DFT results

When a lithium interstitial defect adjacent to titanium at the hafnium position in monoclinic HfO2 (charge 0, spin 1/2, about C1 symmetry, nucleus: Ti with 7 O at 2.02 to 2.41 Å and 1 Li at 2.31 Å, part of the defect and with the most spin) is calculated with r²SCAN on HSE06 geometries (remark: transition-metal guests' couplings missed their lab check; much of the isotropic part may be the PAW potential's error; the orbital term is left out, and may be large; in a test radical the isotropic part was over 25% off the all-electron value), the A_iso(⁴⁷Ti) is 22.0 MHz. When an oxygen vacancy defect in rutile TiO2 (charge 0, spin 1, about C1 symmetry, nucleus: Ti with 6 O at 1.98 to 2.05 Å, 7.52 Å from the atom with the most spin) is calculated with r²SCAN on HSE06 geometries (remark: hardly checked against measurements for such a metal; much of the isotropic part may be the PAW potential's error; the orbital term is left out, and may be large; in a test radical the isotropic part was over 25% off the all-electron value), the A_iso(⁴⁷Ti) is 4.95 MHz. When titanium at the hafnium position adjacent to silicon on the hafnium site in zircon-type HfSiO4 (charge -1, spin 1/2, about Cs symmetry, nucleus: Ti with 7 O at 1.97 to 2.21 Å, part of the defect and with the most spin) is calculated with DFT-HSE06 (remark: transition-metal guests' couplings missed their lab check; much of the isotropic part may be the PAW potential's error; the orbital term is left out, and may be large), the A_iso(⁴⁷Ti) is 44.9 MHz.